At the r²SCAN level, rock-salt ScN [Fm-3m] shows a polycrystalline shear modulus in the Voigt-Reuss-Hill approximation of 168.4 GPa, a modulus of elasticity (Hill average) of 400.0 GPa, a C11 of 419.0 GPa, a C12 of 110.4 GPa, a C44 of 178.6 GPa and a Poisson's ratio (Hill) of 0.187.